β-Si3N4 [P63/m], Se on N's site, charge +2, spin 1/2, on the N site with 3 Si at a mean 1.73 Å, about C3h symmetry, nucleus: N with 3 Si at 1.78 Å, 2.75 Å from the atom with the most spin, mean of 2 alike by DD-PBE0 on HSE06 geometries => ¹⁴N isotropic hyperfine coupling constant 19.9 MHz, ¹⁴N dipolar HFCC A_dip (A∥ = A_iso + 2A_dip) 10.0 MHz, quadrupolar coupling constant CQ for nitrogen-14 -1.00 MHz, net unpaired spin inside the atomic Voronoi polyhedron 0.184 electrons
decomposition of chemisorbed or physisorbed CH3CH2CHC to surface-bound CH3CHCHC and H on Co/Si-terminated CoSi2(110) by optB88-vdW//rev-vdW-DF2 (remark: the same calculation in rev-vdW-DF2 missed its lab check) => activation energy (Ea) relative to the adsorbed reactant state 1.13 eV
Nb2N [P-31m], C migration by the interstitial mechanism, at rest C takes a site of N and pushes that atom out, at the highest saddle for diffusion within the (001) plane, C next to 6 Nb by r²SCAN => d_min(C-Nb) 1.95 angstrom, distance from C to the nearest ideal Nb lattice site 1.52 angstrom, C jump distance 3.08 angstrom
a-Ga-Zn-O (cation ratio Ga:Zn = 1:2), H atom (neighbours Ga at 1.66 Å (which has 4 O), Zn at 1.68 Å (3 O); nearest O at 2.56 and 2.59 Å) at interstitial H (charge -1; as H on metal; nearest metals Ga at 1.7 Å, Zn at 1.7 Å, Ga at 2.6 Å, Zn at 2.9 Å and Zn at 3.3 Å) by LAK on r2SCAN geometries (remark: such values missed their lab check, which had only other elements; a learned potential made the glass; usually not the lowest form at this charge) => ²H quadrupole coupling constant C_Q 0.077 MHz, EFG asymmetry parameter η 0.39